DFT results

Crystal  Method  Remark  Barrier along the proposed path, relative to the adsorbed reactant [eV]
Mo(PF2)(PF3)3* → Mo(PF2)(PF3)2* + PF3* on Mo(110)  optB88-vdW//rev-vdW-DF2  the same calculation in rev-vdW-DF2 missed its lab check; no saddle, as the path falls straight to the products  0.23